Calculated properties

Within optB88-vdW//r²SCAN+rVV10, the reaction Hf(NMe2)4 → Hf(NMe2)3* + NMe2* (Hf(NMe2)4 = tetrakis(dimethylamido)hafnium) at a full inhibitor layer of benzaldehyde (bound by benzaldehyde → C7H5O* + ½ H2; 2.0 per nm²) on bare (110) face of tungsten (lateral cell area: 1.48 nm²) (remark: not checked against measurements; the inhibitors move aside, over an unknown barrier) is found to have an energy change of reaction from isolated reactants to adsorbed products of -1.54 eV.